First-principles data

Crystal; Space group; Case; Theory; Remark; Result
NbRuAs; F-43m, cubic; -; LDA; -; volume 16.8 Å³/atom
MgAgZn2; I4/mmm, tetragonal; -; PET-MAD-S 1.6 (machine-learned potential); without LO-TO splitting; highest zone-center phonon 252 cm-1
silicon phosphide (SiP); R3m, rhombohedral; under uniaxial strain of +1% in the [1-100] direction; r2SCAN+D3(BJ); -; "energy relative to the unstrained cell 1.124 meV/atom; uniaxial stress, positive in tension 1.789 GPa"
Ni2In-type dicobalt germanide; -; -; PET-OMat-S (machine-learned potential); without LO-TO splitting; highest zone-center phonon 303 cm-1
Ca2PtZn; Amm2, orthorhombic; -; PET-OMAD-S (machine-learned potential); -; volume 23.6 Å³/atom
MgHg4STe4; Imm2, orthorhombic; -; GGA-PBEsol; without LO-TO splitting; highest zone-center phonon 312 cm-1
FeBe3; P4/mmm, tetragonal; +1.6% [110] uniaxial strain, lateral dimensions fixed; WC; not the ground state; "density of states within about 0.4 eV of the Fermi level 0.525 states/eV per atom; largest spin moment on one atom 1.052 μB"
Cd3Zn3S2Se4; P3m1, trigonal; under uniaxial strain of -1.6% in the [1-100] direction; HSE06; -; calculated band gap 1.72 eV